Computed values

Formula & Space group & Case & measured & Theory & Remark & Surface formation energy [J/m2] \\
\hline
hexagonal close-packed Al(0001) slab & - & 7.0 Å slab & Al (Fm-3m): mean surface energy 1.14 J/m² (at 23-32% of melting temperature, possibly oxidized surface, void annealing) & DFT-PBE & - & 0.73 \\
SnGe2Te3 & Cm & (010) surface, 4.3 Å film & - & DFT-r2SCAN & doubtful: it includes the strain energy of another functional's geometry & 0.20 \\
CoPtSi$_2$(010) slab & Pmc2$_1$, #26 & 17.7 Å slab & - & MACE-MPA-0 (machine-learned potential) & - & 1.89 \\
Ni3Cu3Al2 & R-3m & (11-20) surface, 10.2 Å film & - & EAM (force field) & - & 1.44 \\
ordered Cd$_{0.8}$Hg$_{0.2}$Te(11$\bar{2}$0) slab & R3m, #160 & 6.9 Å slab & - & MACE-MPA-0 (machine-learned potential) & - & 0.16 \\
HfMoN$_2$(11$\bar{2}$0) slab & P$\bar{6}$m2, #187 & 7.3 Å slab & - & DFT-PBEsol & - & 2.43 \\
FeB$_2$(100) slab & Pnma, #62 & 7.2 Å slab & - & DFT-r2SCAN & - & 2.82 \\
ordered Cd$_{0.5}$Zn$_{0.5}$Te(010) slab & Cm, #8 & 11.1 Å slab & - & bond-order (force field) & - & 0.65 \\
ordered Si$_{2.5}$Ge$_{1.5}$C(100) slab & I$\bar{4}$m2, #119 & 5.4 Å slab & - & optB88-vdW & doubtful: it includes the strain energy of another functional's geometry & 1.32 \\
TaAl$_{12}$(001) slab & Im$\bar{3}$, #204 & 11.5 Å slab & - & PET-OMat-S (machine-learned potential) & - & 1.11 \\
ordered Sc$_{0.5}$In$_{0.5}$N(010) slab & C2/m, #12 & 8.2 Å slab & - & MACE-MPA-0 (machine-learned potential) & - & 1.90 \\
B2 MgAg(110) slab & - & 13.9 Å slab & - & DFT-PBEsol & - & 1.01 \\
TaRu$_2$Al(110) slab & P4/mmm, #123 & 8.8 Å slab & - & DFT-PBE & - & 2.38 \\
rutile HfO2 & P42/mnm & (100) surface, 9.6 Å film & - & MACE-MPA-0+D3(BJ) (machine-learned potential) & - & 1.46 \\
SnGeO4 & P21/c & (010) surface, 7.0 Å film & - & DFT-PBEsol & doubtful: it includes the strain energy of another functional's geometry & 1.10 \\
HfTaNbC$_3$(010) slab & Imm2, #44 & 9.0 Å slab & - & r²SCAN+rVV10 & doubtful: it includes the strain energy of another functional's geometry & 1.90 \\